DFT results

r2SCAN+rVV10 run on C₁₀H₁₄B₂Cl₄N₂O₄Pt (P1̄) finished: gap slope with pressure = 29.3 meV/GPa, calculated gap slope with log volume = -0.42 eV, calculated least direct gap slope with log volume = -0.42 eV, hydrostatic bulk modulus = 14.3 GPa